1. fcc Cu, neutral Va_Cu center, simulation box of 27 atoms: PW91 density of states within about 0.4 eV of the Fermi level 0.257 states/eV per atom